Mn2Rh3TiTe3 (Imm2); r2SCAN+rVV10; maximum local moment m_max 4.19 Bohr magnetons; J_s 0.61 T; abs((N_↑ − N_↓)/(N_↑ + N_↓)) at E_F 99 %; energy of the lowest non-ferromagnetic order relative to the ferromagnetic state 16 meV per magnetic atom
NaMg2PS (P3m1, no. 156); DFT-r2SCAN; average volume per atom 22 Å^3/atom